crystal & symmetry & system & functional & result \\
\hline
CsLiHgS2 (cesium lithium mercury sulfide) & Cmme & La_Hg, growth conditions giving the lowest defect formation energy & r2SCAN+rVV10 with HSE06 band edges & formation energy in the +1 charge state with the Fermi level at the valence band maximum 0.48 eV; formation energy in the 0 charge state with the Fermi level at the valence band maximum 3.05 eV; formation energy in the -1 charge state with the Fermi level at the valence band maximum 5.04 eV \\
Cd2SnSiAs4 & I-4 & V_As & r2SCAN+rVV10 with HSE06 band edges & (+/0) donor level above the valence band 0.54 eV; (+/0) donor level below the conduction band 0.38 eV; (0/-) acceptor level above the valence band 0.56 eV; (0/-) acceptor level below the conduction band 0.35 eV \\